Simulation summary

An O atom (bonded to 1 In, 2 Ga and 1 Zn at 1.90 to 2.36 Å) in low-density a-InGaZnO₄ (ρ = 5.53 g/cm³) (undefected host, quenched structure no. 8) was studied in r2SCAN (remark: such values missed their lab check; a learned potential made the glass), where its NQCC C_Q for ¹⁷O equals -2.40 MHz and its η (EFG) equals 0.45.